First-principles data

[rev-vdW-DF2] Hf2TaSe6 in C2/m, sheet, 1 layer: cleavage energy = 0.33 J/m2
[HISS] TbIrSi3 in I4mm: density of states within about 0.4 eV of the Fermi level = 0.211 states/eV per atom, spin polarisation near the Fermi level = 5.99 %, largest spin moment on one atom = 6.040 μB
[r²SCAN] K2HgTe2 in C2/m, (010) surface, 14.1 Å film: electron affinity = 2.82 eV
[r²SCAN+rVV10] TaMo3Se7Te in P3m1, point defect v_Mo^{0} (site 1 of 3), 36-atom cell, chemical potentials of the pure elements: formation energy = 4.17 eV
[MS-B86bl] InTeS in P2_1/c (remark: doubtful: it includes the strain energy of another functional's geometry): formation energy = -0.30 eV/atom
[GGA-PBEsol] EuPt2Si2 in Fmmm, point defect Eu_Pt^{0}, cell size N_atoms = 30 (remark: doubtful: the average over energy may be far from the value at the Fermi level itself, and can even change the other way): density of states within about 0.4 eV of the Fermi level = 1.608 states/eV per atom
[GGA-PBEsol] CuAg2InP2O8 in C2/m (remark: doubtful): hole mass (harmonic mean over directions) = 8.342 m_e
[r²SCAN] (010)-oriented In2Al2AsSb3 surface in P1, 6.6 Å thick film: ionization energy = 5.02 eV